| Formula | Symmetry | Case | Method | Remark | Result |
|---|---|---|---|---|---|
| amorphous InGaZnO_x (In/Ga/Zn molar ratio 1/1/4) | - | Ga atom (bonded to 4 O; 3.85 Å from the defect) at an O vacancy with one H 4.2 Å away (charge -1; as H on metal; the missing O was bonded to 4 Zn; the metals nearest to the vacant site are Zn at 1.5 Å, Zn at 1.7 Å, In at 2.1 Å, Zn at 2.7 Å and Zn at 3.3 Å) | r2SCAN | not checked against measurements; a learned potential made the glass; it may ionize in a larger cell; metals trap two of the electrons, and in HSE06 such forms are almost never as stable as charge +1; without the cell's charged background, about 0.2 eV higher per unit of positive charge; with the core hole its sign may differ | initial-state Ga 1s binding-energy shift (relative to its element's mean in the defect-free film) 0.12 eV; initial-state Ga 1s binding-energy shift (relative to the same atom without the defect) 0.05 eV |
| wurtzite AlN | P63mc | S on N's site next to Ti on Al's site, charge 0, spin 1, about C3v symmetry, nucleus: N with 4 Al at 1.93 to 1.94 Å and 1 Ti at 2.42 Å, 2.42 Å from the atom with the most spin | HSE06 | - | net p spin on the atom (in its PAW sphere) 0.006 electrons |
| NF3 adsorbed on amorphous HfO2 with 6.7 F per nm² | - | coverage 0.84 per nm², intact | rev-vdW-DF2//r2SCAN+rVV10 | not checked against measurements; one small patch, and a learned potential made the glass; the surface is metastable, as it has a lower form; at best metastable, as a reacted form is lower in r2SCAN+rVV10 | adsorption energy (negative if bound) -0.35 eV |
| short-circuited TiN(111)/Al$_{0.67}$Sc$_{0.33}$N(0001)/TiN(111) capacitor with a wurtzite film and Ti-terminated electrodes | - | 8 cation planes thick, ordered alloy with zigzag chains of the rarer cation, rock-salt TiN strained to fit the film, single domain, with Ga in place of all the outermost cations at its top interface, polarized toward the top interface | PBEsol on r2SCAN+rVV10 geometries | not checked against measurements; the electrode is strained by up to 5.6%; an interface reacted | shift of the top interface's electron barrier from the stoichiometric interface's -1.09 eV |
| amorphous In-Ga-Zn oxide (In:Ga:Zn = 2:1:3) | - | O atom (bonded to 2 In and 2 Zn at 2.06 to 2.16 Å), defect-free, quenched sample 4 | HSE06 on r2SCAN geometries | such values missed their lab check; a learned potential made the glass | quadrupole coupling C_Q of ¹⁷O 6.41 MHz |
| α-quartz SiO$_{2}$(10$\bar{1}$0) with 7.6 vicinal silanols per nm² | - | C atom (bonded to 3 H and In; one of 3 alike) of intact adsorbed InMe3, surface coverage 0.76 nm⁻² | r2SCAN ΔSCF on r2SCAN+rVV10 geometries | not checked against measurements | core-level C 1s binding-energy shift (relative to C bonded to 3 H and In in gaseous InMe3) -0.40 eV; initial-state part of the C 1s shift (relative to C bonded to 3 H and In in gaseous InMe3) 0.31 eV; final-state (screening) part of the C 1s shift (relative to C bonded to 3 H and In in gaseous InMe3) -0.71 eV |
| fluorinated m-HfO$_{2}$($\bar{1}$11) with 18.3 F/nm² | - | reaction Hf(NMe2)3* + F* + HNMe2(g) → Hf(NMe2)4* + HF(g) at a top Hf atom (originally bonded to 6 F; already out on the surface, 6.3 Å from its lattice site), surface: rebuilt, cell area: 1.31 nm² | RPBE//r2SCAN+rVV10 | not checked against measurements; includes a rearrangement of the surface; the surface has many rebuilt forms, and lower ones may exist; the surface is metastable, as it has a lower form | reaction energy of the ligand's uptake 2.96 eV |
| GaN(10-10), with one OH on each top Ga and one H on each top N, after adsorbing 6.1 HCl per nm² | - | removal of one surface atom as GaCl3(g), 0.99 nm² cell | HSE06//r2SCAN+rVV10 | not checked against measurements; a rebuilt layer, which a real surface needn't reach; an upper bound | removal energy (at the easiest site found, with any ligands taken from the surface) 1.09 eV |
| *HCHO → *HCO + *H on PF$_{3}$*-precovered Ir(111), 2.9 PF$_{3}$* nm⁻² | - | 1.03 nm² of surface per periodic cell | r2SCAN+rVV10//rev-vdW-DF2 | the same calculation in rev-vdW-DF2 missed its lab check on clean surfaces' barriers; any barrier to entering the layer is left out; the saddle is mainly another motion than the bond's breaking | energy of the transition state relative to the gas-phase reactant -1.15 eV |
| HfSiO4 | I41/amd | Sb on Hf's site, net spin 1 μB at charge -4 and 0 μB at charge -5 | DD-r2SCAN | one charge is never the lowest (negative U); it has rearranged away from the named sites; an unsure charge correction | transition level above valence band (-4/-5) 7.28 eV; transition level below conduction band (-4/-5) 1.31 eV |
| amorphous In-Ga oxide (In:Ga = 1:5) | - | O atom (bonded to 1 In and 2 Ga; to 2 In and 1 Ga without the defect; 2.70 Å from the defect) at interstitial H (charge -1; as H on metal; nearest metals In at 1.8 Å, Ga at 2.5 Å, Ga at 2.7 Å, Ga at 2.9 Å and Ga at 3.0 Å) | HSE06 on r2SCAN geometries | such values missed their lab check; a learned potential made the glass; usually not the lowest form at this charge | quadrupole coupling C_Q of ¹⁷O 3.60 MHz |
| amorphous gallium zinc oxide with an atomic Ga:Zn ratio of 1:1 | - | Ga atom (bonded to 4 O; 3.06 Å from the defect) at interstitial H (charge -1; as H on metal; nearest metals Ga at 1.5 Å, Zn at 2.8 Å, Zn at 2.9 Å, Ga at 3.1 Å and Ga at 3.2 Å) | HSE06 on r2SCAN geometries | such values missed their lab check; a learned potential made the glass; usually not the lowest form at this charge | quadrupole coupling C_Q of ⁷¹Ga -21.8 MHz |
| amorphous Ga-Zn oxide (Ga:Zn = 2:1) | - | O atom (bonded to 2 Ga and 1 Zn; 3.96 Å from the defect) at interstitial H (charge +1; as a hydroxyl; nearest metals Ga at 2.3 Å, Zn at 2.5 Å, Zn at 2.5 Å, Ga at 2.9 Å and Ga at 3.1 Å) | HSE06 on r2SCAN geometries | such values missed their lab check; a learned potential made the glass | quadrupole coupling C_Q of ¹⁷O 6.23 MHz |
| amorphous InGaZnO_x (In/Ga/Zn molar ratio 3/2/1) | - | In atom (bonded to 4 O; to 6 O without the defect; 2.04 Å from the defect) at an O vacancy (charge 0; the missing O was bonded to 2 In and 2 Ga; nearest metals Ga at 1.7 Å, Ga at 1.8 Å, In at 2.0 Å, In at 2.4 Å and In at 3.5 Å) | HSE06 on r2SCAN geometries | such values missed their lab check, which had only other elements; a learned potential made the glass; includes a lasting rearrangement of the glass; the sign means little, as η is near 1 | quadrupole coupling C_Q of ¹¹⁵In -323 MHz |
| a shorted capacitor of polar (Pca21) Hf0.5Zr0.5O2 (001) between SrO-ended SrVO3(001) electrodes | - | 8 cation planes thick, ordered alloy, cubic perovskite SrVO3 strained to fit the film, abrupt single-domain model, polarization counted from cubic fluorite | PBEsol in Quantum ESPRESSO on r2SCAN+rVV10 geometries | not checked against measurements; the electrode is strained by up to 6.8%; sensitive to spin | out-of-plane electric field in the film (negative if it opposes the polarization) 4.2 MV/cm |
| protonolysis reaction Ti(CH$_{3}$)Cl$_{3}$ + CH$_{3}$CH(CH$_{3}$)OH → Ti(CH$_{3}$CH(CH$_{3}$)O)Cl$_{3}$ + CH$_{4}$ in the gas phase | - | - | transition-state theory with Eckart tunneling on CCSD(T)//ωB97X-D3(BJ) | the same calculation in ωB97M-V missed its lab check on rates; its basis overbinds saddles with such heavy atoms, so the barrier is probably too low | log10 of the rate constant in cm³ molecule⁻¹ s⁻¹ (100 °C, high-pressure limit) -19.4; log10 of the rate constant in cm³ molecule⁻¹ s⁻¹ (200 °C, high-pressure limit) -18.8; log10 of the rate constant in cm³ molecule⁻¹ s⁻¹ (300 °C, high-pressure limit) -18.3; log10 of the rate constant in cm³ molecule⁻¹ s⁻¹ (400 °C, high-pressure limit) -17.9 |
| iron (Fe) | Im$\bar{3}$m, No. 229 | sheared along [001] on (110), cell otherwise free to relax | PBEsol | past the first instability in PBEsol | strain normal to the plane (at 24.5% shear strain) 8.2 %; strain normal to the plane (at 28% shear strain) 9.8 %; strain normal to the plane (at 31.5% shear strain) 11.4 %; strain normal to the plane (at 35% shear strain) 12.9 % |
| a 3-layer stack of WS2 in AbA BcB CaC stacking | - | sites lettered from the bottom, anions in capitals | optB86b-vdW | not checked against measurements; this method probably binds layers somewhat too strongly | interlayer binding energy (per interface) 24.99 meV/Å² |
| cubic ZnS (F-43m) with Br on 6.25% of the S sites (1.6×10²¹ cm⁻³) | - | periodic array of neutral dopants, at the undoped r2SCAN lattice, no spin-orbit coupling | r2SCAN | not checked against measurements | band velocity relative to the undoped band's (corrected for the array's band folding, at the Fermi surface) 1.02; spectral weight kept by the unfolded band (at the Fermi surface) 91 %; share of the band on Br (at the Fermi surface) 2.0 %; share of the band on the replaced atom before doping (at the Fermi surface) 3.3 % |
| Si$_{0.5}$Ge$_{0.5}$(100)-(2×1) with its dimer atoms each bearing one Cl | - | etch step (*Si)GeCl3 + Cl(g) → *Si• + GeCl4(g) (Cl• breaking the last Ge-Si back bond, from the Ge side; once the site has reacted with 2 Cl2), four-coordinate germanium site, initial bond distances 2.17, 2.17 and 2.17 Å to chlorine and 2.52 Å to silicon, 1.22 nm² cell | transition-state theory on RPBE//r2SCAN+rVV10 | r2SCAN+rVV10 missed its lab check on barriers; includes the strain of a crowded layer; one random arrangement of the alloy; semilocal DFT tends to lower or remove radicals' barriers | log10 of the rate constant of crossing the barrier in s⁻¹ (from the adsorbed state, 25 °C) 5.5 |
| intermediate of the gas-phase ligand exchange Ti(N(CH3)2)2Cl2 + Al(CH3)3 → Ti(N(CH3)2)2(CH3)Cl + Al(CH3)2Cl | - | S = 0, new bonds formed and old bonds not yet broken | ωB97X-D3(BJ) | - | entropy at 298 K and 1 bar relative to the separated reactants -201.4 J/(mol K); total Hirshfeld charge on the first reactant's atoms 0.07 e |
| adsorbate-free Ru(0001) | - | C atom (in C14H18Ru; bonded to H and 2 C, and to Ru of the surface; C-C 1.43 to 1.47 Å, C-surface Ru 2.19 Å) of reacted Ru(EtCp)2 (rearranged), surface coverage 0.99 nm⁻² | r2SCAN on r2SCAN+rVV10 geometries | other products may be lower | Bader charge of C (ground state) -0.13 e; Bader charge of C (with the core hole, counting its charge) -1.22 e; adsorbate's gain of Bader electrons with the core hole (which overstates the charge transfer) 0.86 |
| rocksalt magnesium oxide | - | gallium–nitrogen complex (Ga$_\text{Mg}$–N$_\text{O}$), charge +1, spin 1/2, about C2v symmetry, nucleus: Mg with 5 O at 2.08 to 2.11 Å and 1 N at 2.22 Å, 2.22 Å from the atom with the most spin | r2SCAN on HSE06 geometries | - | quadrupole coupling eQVzz/h of ²⁵Mg 0.59 MHz; net spin on the atom (in its Voronoi cell) -0.004 electrons |
| hydroxylated bixbyite In2O3(111), with 3.4 bridging OH per nm² | - | surface In atom (bonded to 5 O, and to O of the adsorbate; 1.2 Å below the adsorbate-free surface's top heavy atom; In-O 2.09 to 2.48 Å, In-adsorbate O 2.12 Å) beside intact adsorbed HCOOH, coverage 0.56 per nm² | PBEsol ΔSCF on r2SCAN+rVV10 geometries | at best metastable, as a reacted form is lower | core-level In 3d5/2 binding-energy shift (relative to the substrate's own line) 0.48 eV |